DFT results

Within PBEsol, Al$_6$P$_3$As$_2$Sb (Cm) is found to have a calculated widest gap near the Fermi level of 0.739 eV and a calculated gap between filled and empty levels of 0.739 eV.
MnS$_6$F$_2$ (C2/m) was studied in HSE12s (remark: not the ground state), where its hole mass (harmonic mean over directions) equals 2.173 m_e and its largest spin moment on one atom equals 4.508 μB.
Within r2SCAN, SnSi$_3$C$_2$Ge$_2$ (P3m1) is found to have a density of states within about 0.4 eV of the Fermi level of 0.099 states/eV per atom.
The (11-20) surface of Ti3AgS6 (R-3) (11.7 Å film) was studied in r2SCAN, where its work function equals 5.4 eV.
Within GAM, Sc$_6$Fe$_3$Zn$_3$B$_2$C (C2/m) is found to have a density of states within about 0.4 eV of the Fermi level of 0.786 states/eV per atom, a spin polarisation near the Fermi level of -32.48 % and a largest spin moment on one atom of 1.803 μB.
The (100) surface of Fe2NiAs (I4/mmm) (3.5 Å film) was studied in r2SCAN, where its work function equals 4.3 eV.
CaPb$_2$SnTe$_4$ (P2/m) was studied in PBEsol (remark: doubtful), where its electron effective mass equals 0.12 m_e.
The (010) surface plane of CuAlSTe (Cc) (15.9 Å thick film) was studied in HSE06, where its ionization potential equals 5.9 eV.
The (100) surface plane of NaAg$_2$Cl$_3$ (I4/mmm) (3.9 Å thick film) was studied in AM05 (remark: doubtful: it includes the strain energy of another functional's geometry), where its surface energy equals 0.3 J/m2.
Sb on the Ge site in Sc$_4$Ge$_2$O (I4/mmm) (on 1 of 10 sublattice sites) was studied in vdW-DF-cx (remark: doubtful: it includes the strain energy of another functional's geometry), where its substitution energy equals -0.1 eV.
Ca$_6$Sn$_2$O (Fm$\bar{3}$m) was studied in SevenNet-l3i5+D3(BJ) (machine-learned potential), where its longitudinal speed of sound in a polycrystal equals 4.660 km/s, its transverse speed of sound in a polycrystal equals 2.716 km/s and its elastic Debye temperature equals 304.5 K.
Lu on the Sc site in CaScB$_4$ (P6/mmm) (on 1 of 4 sublattice sites) was studied in rMS-RPBEl, where its density of states within about 0.4 eV of the Fermi level equals 0.218 states/eV per atom.
Ge on the Ga site in LaRhPdGa$_2$ (I$\bar{4}$m2) (on 1 of 10 sublattice sites) was studied in r2SCAN+SOC, where its density of states within about 0.4 eV of the Fermi level equals 0.594 states/eV per atom.
Within r2SCAN+D4+SOC, HgZnS2 (Pna21) is found to have a hole mass (harmonic mean over directions) of 0.378 m_e.
The (110) surface plane of V$_3$Mo (Cmcm) (14.6 Å thick film) was studied in r2SCAN, where its mean distance to the nearest neighbour equals 2.487 Å, its distance between the film's outermost nuclei equals 13.22 Å and its shortest distance between two atoms equals 2.278 Å.
Within HSE06, the (001) surface plane of beta-Mn-type Mo$_3$Al$_2$C (5.1 Å thick film) is found to have a work function of 4.2 eV.
Neutral Au on the Co site in AuCoO$_2$ (R$\bar{3}$m) (28-atom simulation cell) was studied in BLYP, where its calculated gap between filled and empty levels equals 0.000 eV.
Within PBEsol, the (100) surface plane of BaCoNiP$_2$ (I$\bar{4}$m2) (5.7 Å thick film) is found to have a surface energy of 1.1 J/m2.
Within LDA, HfZrSn$_2$S$_8$ (P2/m) (remark: doubtful: it includes the strain energy of another functional's geometry) is found to have a formation energy of -1.0 eV/atom.
Ge7Si (Pm) was studied in HISS, where its calculated widest gap near the Fermi level equals 0.823 eV and its calculated gap between filled and empty levels equals 0.823 eV.
The (11$\bar{2}$0) surface plane of PbMn$_2$Cl$_6$ (P$\bar{3}$1m) (9.7 Å thick film) was studied in r2SCAN+rVV10, where its ionization potential equals 6.4 eV.
Within EV93, the (100) surface plane of CaYZn$_4$ (Immm) (6.6 Å thick film) is found to have a work function of 2.9 eV.
Within HSE06, neutral O at an interstitial site in Ru$_5$Rh$_4$Pt (Pm) (40-atom simulation cell) is found to have a density of states within about 0.4 eV of the Fermi level of 0.882 states/eV per atom.
Ge on the Pb site (next to 2 S and 4 Se) in Pb$_5$SSe$_4$ (I4/m) (on 1 of 15 sublattice sites) was studied in HSE06, where its calculated widest gap near the Fermi level equals 0.785 eV and its calculated gap between filled and empty levels equals 0.785 eV.